Computed values

Within RPBE, an O vacancy near the interface of Al2O3 on As-terminated In0.5Ga0.5As(001) (1.0 Å into the amorphous Al2O3 from interface 1, the upper As-terminated (001) face of In0.5Ga0.5As against Al2O3, total charge 0, reaction: the O vacancy + H2 → 2 H on its cations) (remark: one path at one site in one model; not checked against measurements) is found to have an E_a,fwd of 0.59 eV.
Within DFT-HSE06, near-interface regular oxygen atom, a-HfO2 on a-InGa3Zn2O8 (1.0 Å into the amorphous HfO2 from interface 1, total charge +1, reaction: O-H → H on another O, sought towards the channel's middle) (remark: one path at one site in one model; not checked against measurements) is found to have an E_a,fwd of 0.18 eV, a back-reaction barrier, E_b,rev of 0.36 eV and a total-energy change from initial to final state of -0.18 eV.
a Si DB (back bonds: 2 Ge, 1 O) near the HfO2/SiO2/Si0.75Ge0.25(001) interface (Si0.75Ge0.25 pseudomorphic to Si) (0.4 Å into the Si0.75Ge0.25 from interface 4, the lower (001) face of Si0.75Ge0.25 against SiO2, total charge 0, reaction: Si-F + H2O → Si-OH + HF) was studied in DFT-HSE06 (remark: one path at one site in one model; the molecule starts bonded to another atom; not checked against measurements), where its E_a,fwd equals 2.49 eV and its total-energy change from initial to final state equals 2.06 eV.
a regular O atom near the interface of amorphous Al2O3 on amorphous InGaZnO4 (6.4 Å into the amorphous InGaZnO4 from interface 1, total charge +1, reaction: among the atoms of O-H, a step that breaks In-O, Zn-O and O-H and forms Zn-O and O-H) was studied in DFT-r2SCAN (remark: one path at one site in one model; a more direct path may be much lower; not checked against measurements), where its E_a,fwd equals 0.72 eV and its back-reaction barrier, E_b,rev equals 0.39 eV.
threefold-coordinated Si atom bonded to two N and one O, close to the Si4O5N2/Si(001) interface (4.1 Å into the amorphous Si4O5N2 from interface 1, total charge 0, reaction: Si• + HF → Si-F + H) was studied in HISS (remark: one path at one site in one model; not checked against measurements), where its E_a,fwd equals 2.21 eV, its back-reaction barrier, E_b,rev equals 1.81 eV and its total-energy change from initial to final state equals 0.40 eV.
a Si dangling bond (backed by two O and one Si) near the interface of SiO2 on Si(110) (1.4 Å into the amorphous SiO2 from interface 1, total charge 0, reaction: Si-H → bare Si + H in a nearby bond) was studied in DFT-r2SCAN (remark: one path at one site in one model; the bonds that change differ from those named; a lower spin state wasn't relaxed; the same calculation in HSE06 missed its lab check), where its E_a,fwd equals 3.09 eV and its back-reaction barrier, E_b,rev equals 0.56 eV.
Within DFT-r2SCAN, near-interface regular oxygen atom, a-HfO2 on a-InGaZn4O7 (6.7 Å into the amorphous InGaZn4O7 from interface 1, total charge +1, reaction: O-H → H on another O, sought towards the channel's middle) (remark: one path at one site in one model; the start is hardly a minimum; not checked against measurements) is found to have an E_a,fwd of 0.01 eV and a total-energy change from initial to final state of -0.21 eV.
Within DFT-HSE06, a threefold-coordinated N with a dangling bond (bonded to two Si and one Ga) near Si3N4/GaN interfaces on polar GaN faces (1.3 Å into the amorphous Si3N4 from interface 1, the Ga face, (0001), of GaN against Si3N4, total charge +1, reaction: N-H + H on an anion → bare N + H2) (remark: one path at one site in one model; the bonds that change differ from those named; more than one step, with one saddle converged; a lower spin state wasn't relaxed; no saddle lies above both ends; not checked against measurements) is found to have an E_a,fwd of 5.26 eV.
Within HISS, an O vacancy near the interface of amorphous HfO2 on amorphous Al2O3 (5.0 Å into the amorphous Al2O3 from interface 1, total charge +2, reaction: H in the O vacancy + H on a nearby anion → the vacancy + H2) (remark: one path at one site in one model; not checked against measurements) is found to have an E_a,fwd of 1.25 eV, a back-reaction barrier, E_b,rev of 0.35 eV and a total-energy change from initial to final state of 0.90 eV.
Within r2SCAN+rVV10, a Si dangling bond (backed by three Si) near the interface of HfSiO4 on Si(001) (0.6 Å into the Si from interface 1, the upper (001) face of Si against HfSiO4, total charge 0, reaction: Si• + HF → Si-F + H) (remark: one path at one site in one model; the released atom ends up bonded, not free; more than one step, with one saddle converged; not checked against measurements) is found to have an E_a,fwd of 1.28 eV and a back-reaction barrier, E_b,rev of 0.51 eV.
Within r2SCAN+rVV10, a regular Si-O bond near the interface of SiO2 on the polar faces of GaN (1.3 Å into the amorphous SiO2 from interface 1, the Ga face, (0001), of GaN against SiO2, total charge 0, reaction: Si-O + HF → Si-F + H-O) (remark: one path at one site in one model; not checked against measurements) is found to have an E_a,fwd of 1.98 eV, a back-reaction barrier, E_b,rev of 2.28 eV and a total-energy change from initial to final state of -0.30 eV.
Within RPBE, intact In–O bond near the amorphous Al2O3/amorphous InGaZn4O7 interface (2.0 Å into the amorphous InGaZn4O7 from interface 2, total charge 0, reaction: among the atoms of In-O + HF, a step that breaks In-O, Zn-F, Zn-O, Zn-O, O-H and Al-O and forms In-F, Zn-O, Zn-O, Zn-F, O-Al, Al-O and O-H) (remark: one path at one site in one model; a more direct path may be much lower; not checked against measurements) is found to have an E_a,fwd of 0.21 eV and a back-reaction barrier, E_b,rev of 0.56 eV.
near-interface regular oxygen atom, a-Al2O3 on a-InGa3Zn2O8 (2.8 Å into the amorphous InGa3Zn2O8 from interface 2, total charge +1, reaction: O-H → H on another O, sought towards the channel's middle) was studied in DFT-HSE06 (remark: one path at one site in one model; not checked against measurements), where its E_a,fwd equals 0.37 eV.
Within r2SCAN+rVV10, V_O near the HfO2/Si(001) interface (0.3 Å into the amorphous HfO2 from interface 1, the upper (001) face of Si against HfO2, total charge 0, reaction: among the atoms of the O vacancy + H2, a step that breaks Si-H, Si-H and O-Hf and forms Si-H and Si-H) (remark: one path at one site in one model; a more direct path may be much lower; not checked against measurements) is found to have an E_a,fwd of 1.11 eV and a back-reaction barrier, E_b,rev of 0.80 eV.
Within RPBE, a regular Si-N bond near the interface of nitrided SiO2 on 4H-SiC(11-20) (0.8 Å into the 4H-SiC from interface 1, total charge 0, reaction: Si-N + H2 → Si-H + H-N) (remark: one path at one site in one model; not checked against measurements) is found to have an E_a,fwd of 2.08 eV, a back-reaction barrier, E_b,rev of 0.76 eV and a total-energy change from initial to final state of 1.31 eV.
Within DFT-HSE06, a Si dangling bond (backed by three Si, a centre of the Pb family) near the interface of SiO2 on Si0.75Ge0.25(110) strained to Si (0.7 Å into the Si0.75Ge0.25 from interface 2, total charge 0, reaction: Si• + H2 → Si-H + H) (remark: one path at one site in one model; the released atom ends up bonded, not free; this method missed its lab check) is found to have an E_a,fwd of 0.98 eV, a back-reaction barrier, E_b,rev of 0.58 eV and a total-energy change from initial to final state of 0.41 eV.
Within LC-ωPBE, a threefold-coordinated Ga with a dangling bond, bonded to two As and one O, near the interface of Al2O3 on the Ga-terminated GaAs(001) surface (0.8 Å into the GaAs from interface 1, the upper cation-terminated (001) face of GaAs against Al2O3, total charge 0, reaction: Ga• + H2 → Ga-H + H) (remark: one path at one site in one model; the released atom ends up bonded, not free; not checked against measurements) is found to have an E_a,fwd of 0.81 eV, a back-reaction barrier, E_b,rev of 1.20 eV and a total-energy change from initial to final state of -0.39 eV.
V_O near the a-HfO2/a-SiO2 interface (0.8 Å into the amorphous SiO2 from interface 1, total charge 0, reaction: the O vacancy + H2 → 2 H on its cations) was studied in DFT-HSE06 (remark: one path at one site in one model; the bonds that change differ from those named; may include a change elsewhere in the stack; not checked against measurements), where its E_a,fwd equals 2.76 eV, its back-reaction barrier, E_b,rev equals 1.89 eV and its total-energy change from initial to final state equals 0.87 eV.
an O vacancy near the interface of amorphous SiO2 on amorphous InGaZnO4 (model 2) (6.4 Å into the amorphous InGaZnO4 from interface 2, total charge +1, reaction: H in the O vacancy → the vacancy + H on a nearby anion) was studied in DFT-r2SCAN (remark: one path at one site in one model; not checked against measurements), where its E_a,fwd equals 1.83 eV, its back-reaction barrier, E_b,rev equals 1.31 eV and its total-energy change from initial to final state equals 0.52 eV.
Within HISS, V_O near the a-HfO2/a-In3GaZn2O8 interface (5.1 Å into the amorphous HfO2 from interface 1, total charge +2, reaction: H in the O vacancy + H on a nearby anion → the vacancy + H2) (remark: one path at one site in one model; the reactants have a lower arrangement; not checked against measurements) is found to have an E_a,fwd of 0.66 eV and a total-energy change from initial to final state of 0.05 eV.
Within DFT-r2SCAN, a regular O atom near the interface of amorphous Al2O3 on β-Ga2O3(-201) (3.4 Å into the amorphous Al2O3 from interface 2, total charge +1, reaction: O-H → H on another O, sought towards the channel's middle) (remark: one path at one site in one model; not checked against measurements) is found to have an E_a,fwd of 0.54 eV.
Within HISS, an unsaturated bond on a Si atom bonded to three other Si atoms, close to the interface of Si2N2O on Si(001) (1.0 Å into the Si from interface 2, total charge 0, reaction: Si-H → bare Si + H in a nearby bond) (remark: one path at one site in one model; the same calculation in HSE06 missed its lab check) is found to have an E_a,fwd of 2.70 eV, a back-reaction barrier, E_b,rev of 0.65 eV and a total-energy change from initial to final state of 2.05 eV.
Within HISS, near-interface regular oxygen atom, a-HfO2 on a-In2O3 (1.3 Å into the amorphous In2O3 from interface 1, total charge +1, reaction: O-H → H on another O, sought towards the channel's middle) (remark: one path at one site in one model; not checked against measurements) is found to have an E_a,fwd of 0.13 eV, a back-reaction barrier, E_b,rev of 0.58 eV and a total-energy change from initial to final state of -0.45 eV.
a regular O atom near the amorphous Al2O3/bixbyite In2O3(001) heterojunction (1.9 Å into the amorphous Al2O3 from interface 2, total charge +1, reaction: O-H → H on another O, sought towards the channel's middle) was studied in DFT-HSE06 (remark: one path at one site in one model; not checked against measurements), where its E_a,fwd equals 0.33 eV, its back-reaction barrier, E_b,rev equals 0.80 eV and its total-energy change from initial to final state equals -0.47 eV.